Calculated properties

Within r²SCAN, Sc5S7 (C2/m) is found to have an interband ε2 (0.5 eV) of 5.2, an interband ε2 (0.75 eV) of 6.1, an interband ε2 (1 eV) of 4.6, an interband ε2 (1.25 eV) of 3.4, an interband ε2 (1.5 eV) of 2.0 and an interband ε2 (2 eV) of 0.67. Ir2Y3Si4 (C2/m) was studied in r²SCAN, where its interband ε2 (3 eV) equals 10 and its interband ε2 (5 eV) equals 9.5. SnZnPdIr (I-4m2) was studied in r²SCAN, where its interband ε2 (3 eV) equals 11 and its interband ε2 (5 eV) equals 7.4. Ti6NS2 (C2/m) was studied in r²SCAN, where its interband ε2 (3 eV) equals 13 and its interband ε2 (5 eV) equals 8.7. Within r²SCAN, W2Nb2Ta (Cmcm) is found to have an interband ε2 (0.5 eV) of 69, an interband ε2 (0.75 eV) of 33, an interband ε2 (1 eV) of 20, an interband ε2 (1.25 eV) of 18, an interband ε2 (1.5 eV) of 21 and an interband ε2 (2 eV) of 21. Within r²SCAN, Ga2InAu (R3m) is found to have an interband ε2 (3 eV) of 10 and an interband ε2 (5 eV) of 2.8. Within r²SCAN, Sn2Pt7MgP2 (I4/mmm) is found to have an interband ε2 (0.5 eV) of 82, an interband ε2 (0.75 eV) of 72, an interband ε2 (1 eV) of 39, an interband ε2 (1.25 eV) of 27, an interband ε2 (1.5 eV) of 25 and an interband ε2 (2 eV) of 27. AuCu4La2Si3 (P-4m2) was studied in r²SCAN, where its interband ε2 (0.5 eV) equals 48, its interband ε2 (0.75 eV) equals 45, its interband ε2 (1 eV) equals 40, its interband ε2 (1.25 eV) equals 26, its interband ε2 (1.5 eV) equals 21 and its interband ε2 (2 eV) equals 14. InCo4Ho7Ge12 (P4/m) was studied in r²SCAN, where its interband ε2 (0.5 eV) equals 44, its interband ε2 (0.75 eV) equals 28, its interband ε2 (1 eV) equals 27, its interband ε2 (1.25 eV) equals 23, its interband ε2 (1.5 eV) equals 25 and its interband ε2 (2 eV) equals 21. Within r²SCAN, Ca2Pt2In3 (C2/m) is found to have an interband ε2 (3 eV) of 8.3 and an interband ε2 (5 eV) of 5.8. Within r²SCAN, Ga8Ir2Rh (C2/m) is found to have an interband ε2 (0.5 eV) of 51, an interband ε2 (0.75 eV) of 44, an interband ε2 (1 eV) of 38, an interband ε2 (1.25 eV) of 26, an interband ε2 (1.5 eV) of 24 and an interband ε2 (2 eV) of 19. Au2Ca3As (P-3m1) was studied in r²SCAN, where its interband ε2 (3 eV) equals 7.4 and its interband ε2 (5 eV) equals 5.2. Rh3HfSc2Ge3 (Amm2) was studied in r²SCAN, where its interband ε2 (3 eV) equals 18 and its interband ε2 (5 eV) equals 9.1. Within r²SCAN, InPd2Sr2 (C2/c) is found to have an interband ε2 (3 eV) of 6.3 and an interband ε2 (5 eV) of 3.9. Within r²SCAN, Pd8Ga2Al (Immm) is found to have an interband ε2 (3 eV) of 10 and an interband ε2 (5 eV) of 5.0. Zn5Ir4 (I4/mmm) was studied in r²SCAN, where its interband ε2 (0.5 eV) equals 39, its interband ε2 (0.75 eV) equals 29, its interband ε2 (1 eV) equals 27, its interband ε2 (1.25 eV) equals 23, its interband ε2 (1.5 eV) equals 23 and its interband ε2 (2 eV) equals 19. Within r²SCAN, PdMg2Si2 (P4/mbm) is found to have an interband ε2 (3 eV) of 18 and an interband ε2 (5 eV) of 8.1. AlSrBa (I4mm) was studied in r²SCAN, where its interband ε2 (0.5 eV) equals 41, its interband ε2 (0.75 eV) equals 43, its interband ε2 (1 eV) equals 25, its interband ε2 (1.25 eV) equals 19, its interband ε2 (1.5 eV) equals 15 and its interband ε2 (2 eV) equals 8.9. Within r²SCAN, MoTi5 (P4/mmm) is found to have an interband ε2 (3 eV) of 17 and an interband ε2 (5 eV) of 8.2. Bi9La2Ca (P4/mmm) was studied in r2SCAN+rVV10, where its interband ε2 (0.5 eV) equals 76, its interband ε2 (0.75 eV) equals 47, its interband ε2 (1 eV) equals 40, its interband ε2 (1.25 eV) equals 38, its interband ε2 (1.5 eV) equals 35 and its interband ε2 (2 eV) equals 22. Within r²SCAN, DyRuAsO (P4/nmm) is found to have an interband ε2 (3 eV) of 10 and an interband ε2 (5 eV) of 5.3. Au2Mg4Ba (P42/mnm) was studied in r²SCAN, where its interband ε2 (3 eV) equals 6.8 and its interband ε2 (5 eV) equals 3.3. Ga2PtMg (Cmcm) was studied in r²SCAN, where its interband ε2 (3 eV) equals 14 and its interband ε2 (5 eV) equals 6.5. Al2NbTa2 (P4/mbm) was studied in r²SCAN, where its interband ε2 (3 eV) equals 16 and its interband ε2 (5 eV) equals 10. ZnAg (Cm) was studied in r²SCAN, where its interband ε2 (3 eV) equals 8.7 and its interband ε2 (5 eV) equals 3.1. Within r²SCAN, AlZn3La2Ge4 (P-4m2) is found to have an interband ε2 (3 eV) of 19 and an interband ε2 (5 eV) of 6.5. Within r²SCAN, AgPt2Si4 (R-3m) is found to have an interband ε2 (3 eV) of 8.2 and an interband ε2 (5 eV) of 9.2. Within r²SCAN, Ga4Pd13Y6 (Im-3m) is found to have an interband ε2 (3 eV) of 13 and an interband ε2 (5 eV) of 6.0. Within r²SCAN, Sn2AuLi2 (I41/amd) is found to have an interband ε2 (3 eV) of 16 and an interband ε2 (5 eV) of 5.3. CrW2 (Cmcm) was studied in r²SCAN, where its interband ε2 (0.5 eV) equals 68, its interband ε2 (0.75 eV) equals 48, its interband ε2 (1 eV) equals 36, its interband ε2 (1.25 eV) equals 32, its interband ε2 (1.5 eV) equals 34 and its interband ε2 (2 eV) equals 28. Within r²SCAN, GaAuCu2Se4 (I-42m) is found to have an interband ε2 (0.5 eV) of 34, an interband ε2 (0.75 eV) of 24, an interband ε2 (1 eV) of 11, an interband ε2 (1.25 eV) of 5.4, an interband ε2 (1.5 eV) of 2.3 and an interband ε2 (2 eV) of 0.66. Within r2SCAN+rVV10, BiIn4 (Cmce) is found to have an interband ε2 (3 eV) of 9.5 and an interband ε2 (5 eV) of 2.3.